Calculated properties

formula  space group  system  functional  remark  result
tetragonal TiAl  P4/mmm  isolated 2.95 nm thick (110) slab, 21 atomic layers thick, Al-terminated on both sides, indices refer to the four-atom unit cell  DFT (r2SCAN)  magnetic here, unlike the bulk, perhaps spuriously; functionals differ widely on its moments  highest atom-resolved magnetic moment 0.72 μB; min. on-site moment μ_min (negative if antiparallel to μ_max) -0.29 μB; sum of local magnetic moments per 21-atom cell 0.95 μB
tetragonal NbAs  I41md  isolated 1.13 nm thick (112) slab, non-symmetric slab, 10 layers of atoms, niobium-terminated upper face decorated with ordered fluorine adatoms at an areal density of 3.2 nm⁻²  DFT (r2SCAN)  magnetic here, unlike the bulk, perhaps spuriously; functionals differ widely on its moments  highest atom-resolved magnetic moment 0.74 μB; min. on-site moment μ_min (negative if antiparallel to μ_max) -0.03 μB; sum of local magnetic moments per 21-atom cell 2.44 μB
cubic TaN  Fm-3m  isolated 1.87 nm thick (110) slab, number of atomic layers N = 12  RPBE on rescaled r²SCAN geometries  -  highest atom-resolved magnetic moment 0.29 μB; min. on-site moment μ_min (negative if antiparallel to μ_max) -0.01 μB; sum of local magnetic moments per 24-atom cell 0.65 μB
hexagonal Co  P63/mmc  isolated 1.19 nm thick (0001) slab, 6 atomic planes, ordered array of 9.6 Cl adatoms per nm² on the upper surface  RPBE on rescaled PBEsol geometries  -  highest atom-resolved magnetic moment 1.76 μB; min. on-site moment μ_min (negative if antiparallel to μ_max) 0.06 μB; sum of local magnetic moments per 13-atom cell 20.35 μB